O interstitial near the amorphous Al2O3/amorphous In3GaZn2O8 interface, 2.8 Å into the amorphous In3GaZn2O8 from interface 1, bonded to 1 In + 1 O + 1 Zn at charge +2, bonded to 1 Al + 2 In + 1 Zn at charge -2 | HISS (remark: one site in one model; not converged with the cell's size; its depth differs with its charge; the same calculation in HSE06 missed its lab check) | 0/-2 trap level above the valence band edge of amorphous In3GaZn2O8 2.06 eV